{"compound": "Ti₄SiC₂Sb", "space_group": "P6̄m2, #187", "system": "(112̄0)-oriented surface, 6.2 Å thick film", "method": "r²SCAN", "surface energy γ [J/m²]": 1.93}